DFT results

crystal & space group & system & functional & remark & result \\
\hline
SrTeO4 & P2/c & - & DFT (PBEsol) & - & directional harmonic mean hole mass ⟨1/m_h*⟩⁻¹ 2.453 m_0 \\
Ta5V5Si6 & Amm2 & neutral interstitial N, 32-atom cell, μ_i = μ_i(pure element) & r2SCAN+rVV10+SOC & doubtful: it includes the strain energy of another functional's geometry & E_f -3.55 eV \\
HgMgTe2 & R3m & - & DFT (PBEsol) & - & average volume per atom 34.0 Å^3/atom \\
TaPtGe & Pnma & - & optPBE-vdW & - & electronic density of states near the Fermi level (within about 0.4 eV) 0.522 states/eV per atom \\
BeCdHgS3 & P3m1 & neutral S antisite on the Hg site, 24-atom cell, μ_i = μ_i(pure element) & hybrid DFT (HSE06) & doubtful: it includes the strain energy of another functional's geometry & E_f 3.04 eV \\
Au2Cu8Ge & C2/m & (1 0 0) surface, t_film = 12.6 Å & r2SCAN+SOC & - & work function φ 4.87 eV \\
wurtzite indium phosphide & - & Mo at the In position, 1 out of 18 & DD-PBE0 & - & net magnetic moment of the simulation cell (spin only) 1 Bohr magnetons; maximum local spin moment 0.747 Bohr magnetons \\
Sc6IrCo5 & Cmmm & - & SevenNet-0 (machine-learned potential) & - & G_VRH 39.30 GPa; modulus of elasticity (Hill average) 108.4 GPa; Poisson's ratio from the Hill-averaged bulk and shear moduli 0.379; longitudinal sound velocity v_l (polycrystalline) 5.469 km/s; aggregate shear-wave velocity V_S 2.418 km/s; Debye temperature from elastic constants 325.4 K \\